Compound  Space group  Case  Functional  Remark  Result  expt.
monoclinic Ga2Se3  -  (010) face  r²SCAN  -  surface energy γ 0.38 J m-2  -
cryolite-type YK3F6  P21/c, #14  -  r²SCAN+rVV10  -  shear modulus 14 GPa; elastic modulus 38 GPa  -
In7Ni2La3  Cmmm, #65  -  r²SCAN  -  mean atomic volume 25.0 Å^3/atom  -
ZnCd2Se2S  Cmc21, #36  -  HSE06  -  computed energy gap 1.98 eV  -
SnCdP2 chalcopyrite  -  -  AMSET (on r²SCAN's bands)  -  μ_e in the photovoltaic cell 3322.7 cm²/Vs; μ_h in the photovoltaic cell 230.7 cm²/Vs  -
stannite SnCdCu2S4  -  temperature: 300, doping: 20  scattering in proportion to the density of states in r²SCAN with spin-orbit coupling  -  S (n-type, 10²⁰ cm⁻³, 300 K, τ ∝ 1/DOS) 1 uV/K; thermopower at p = 10²⁰ cm⁻³ and T = 300 K with a scattering rate proportional to the density of states 120 uV/K  -
Ti5Si2C3 MAX phase  -  (01-12) face  r²SCAN  -  vacuum work function 4.06 eV  -
Mg2Rh3Si  R-3m  -  r²SCAN  -  D_calc 7.00 g cm⁻³; energy relative to competing phases 166 meV per atom; atomisation energy per atom 4.67 eV per atom; density of states at the Fermi level 0.60 per eV per atom  -
MnOs  Pm-3m  double counting: fixed, bands: r2scan, kelvin: 600  r²SCAN+DMFT at 600 K with a fixed double counting  -  proportion of states on the magnetic ions at the poorer edge of the DMFT band gap, defined as 0 if the gap is absent or set by a broad band 0.00 %  -
Nb4SrO6  P4/mmm, #123  -  r²SCAN  -  ΔH_f -2.64 eV per atom  -
CuI2O6  P21/m, #11  -  r²SCAN+U+rVV10  -  ΔH_f -0.50 eV per atom  CuI2O6 (monoclinic): formation enthalpy -411 kJ/mol
Sc5S7  P-1, #2  -  r²SCAN  -  bulk modulus B 70 GPa  -
Ir3Zr5  P63/mcm, #193  -  r²SCAN  -  ΔH_f -0.82 eV per atom  -
AlCo6Sc12  Im-3, #204  -  r²SCAN  -  magnetic moment per atom 0.05 μB per atom  -
VBiCaO5  Pbca, #61  -  r²SCAN+U  -  bulk modulus B 76 GPa  -
ScCaAs  I4/mmm, #139  -  r²SCAN  the magnetic order is undecided  magnetic moment per atom 0.24 μB per atom  -
CaO2H2  P21/c, #14  (100) face  r²SCAN+rVV10  -  surface energy γ 0.61 J m-2  CaO2H2 (P-3m1): mean surface energy 1.18 J/m² (296 K, total surface energy, heat of solution)
Sc5Ge3  P63/mcm  -  r²SCAN  -  bulk modulus B 91 GPa  -
Ir3Co5  C2/c, #15  -  r²SCAN  -  ΔH_f 0.03 eV per atom  -
TiHf2N3  P63mc, #186  -  r²SCAN  -  shear modulus 172.4 GPa; elastic modulus 428 GPa  -
Be17Nb2  R-3m, #166  -  r²SCAN  -  mean atomic volume 8.8 Å^3/atom  -
Zn3CdS4  P-43m, #215  -  the Wannier-Mott model (on r²SCAN's masses and permittivity)  by the Wannier-Mott model  lowest singlet exciton binding energy based on G0W0 quasiparticle energies 0.0571 eV  -
CdAg2Br4  I-42m, #121  -  HSE06  -  computed energy gap 2.84 eV  -
Co2Ge  Pnma  -  r²SCAN  not an altermagnet  transport spin polarization for the optimal current direction 0.00 %; largest altermagnetic band splitting 0.00 eV; average altermagnetic (AM) splitting of opposite-spin bands 0.000 eV  -